Simulation summary

H-terminated Si(100)-(2×1), one H per surface dimer atom, reaction Si-H* + MoCl5 → Si-Cl* + MoHCl4, 1.18 nm² supercell by r2SCAN+rVV10 => interatomic distance across the newly formed Si–Cl bond in the relaxed product 2.08 Å